Calculations on a Pb substitutional on Ga in cubic ordered In0.75Ga0.25As (P-43m) (1/4 substitution) with MACE-MPA-0 (machine-learned potential) yield a substitution energy E_sub of 1.06 eV.

Calculations on a Hf substitutional on Ti in tetragonal TiTaC2 (P4/mmm) (1/8 substitution) with MACE-MPA-0 (machine-learned potential) yield a substitution energy E_sub of -0.11 eV.

Calculations on P substituting for S (site 5 of 8) in NbWMo2S8 (P1) (1 in 24) with PET-MAD-S 1.6 (machine-learned potential) (remark: doubtful: it includes the strain energy of another functional's geometry) yield a substitution energy E_sub of 1.51 eV.

With DFT (PBEsol), we obtain for a Se substitutional on Cl in cubic antiperovskite Li3OCl (1/8 substitution) a substitution energy E_sub of 2.84 eV.

With DFT (PBEsol), we obtain for a Ti substitutional on vanadium in tetragonal LuVS4 (I41/amd) (1/6 substitution) a substitution energy E_sub of -0.22 eV.

Calculations on a Ge substitutional on N (site 6 of 6) in trigonal In2GaAl3N6 (P3m1) (1/18 substitution) with DFT (PBE) yield a substitution energy E_sub of 4.42 eV.

Calculations on As substituting for Se in a sheet of GeSSe (1 in 12) with revPBE+D3 (remark: doubtful) yield a substitution energy E_sub of 1.22 eV.

With DFT (PBEsol), we obtain for a Pb substitutional on Na in rhombohedral TlNaF2 (R-3m) (1/7 substitution) (remark: doubtful) a substitution energy E_sub of 2.16 eV.